First-principles data

GaCuTi4N2 (space group P-6m2), (11-20) surface plane, 4.4 Å film; LDA (remark: doubtful: it includes the strain energy of another functional's geometry); surface energy 2.45 J/m²
Pt2CuGa (space group I4/mmm), (100) surface, 9.9 Å film; r²SCAN (remark: doubtful); density of states within about 0.2 eV of the Fermi level 0.376 states/eV per atom
TaPd (space group P4/nmm), Bi substituting for Ta, 1 in 16; r2SCAN+rVV10+SOC; density of states within about 0.4 eV of the Fermi level 0.505 states/eV per atom
Ni2Sc2Si (space group Immm); SOGGA; density of states within about 0.2 eV of the Fermi level 0.805 states/eV per atom
HfPTe (space group Immm); MACE-MPA-0 (machine-learned potential); lowest optical phonon at the zone centre (negative if imaginary) 63.48 cm⁻¹
Ga2MgSe2Te2 (space group C2), Li substituting for Mg, 1 in 5; BEEF-vdW (remark: doubtful: the moment doesn't fit the electron count, so bands are partly filled on this k-mesh); net spin moment of the cell 0.688 μB; largest spin moment on one atom 0.081 μB
Al2AuBaGe (space group I4mm), (100) surface plane, 13.3 Å film; r²SCAN; mean distance to the nearest neighbour 2.749 Å; distance between the film's outermost nuclei 11.40 Å; shortest distance between two atoms 2.536 Å
Rh6Sc2B (space group Fm-3m); PBEsol (remark: without LO-TO splitting); top optical phonon 630 cm⁻¹
WCr2MnO8 (space group Cmmm), neutral O vacancy (next to 1 Cr, 1 Mn and 1 W), 24-atom cell; PBEsol (remark: not the ground state); density of states within about 0.4 eV of the Fermi level 0.387 states/eV per atom; spin polarisation near the Fermi level 19.58 %; net spin moment of the cell 17.65 μB; largest spin moment on one atom 3.181 μB
HoRbS2 (space group R-3m), (11-20) surface plane, 4.0 Å film; PBEsol (remark: not the ground state); ionization potential 4.85 eV
RhCuF6 (space group P-31c); HSE06; theoretical widest gap near the Fermi level 1.099 eV; theoretical gap between filled and empty levels 1.099 eV; largest spin moment on one atom 1.177 μB
Ni3Pt5Pd6Al2 (space group C2); EAM (force field); bulk modulus 217 GPa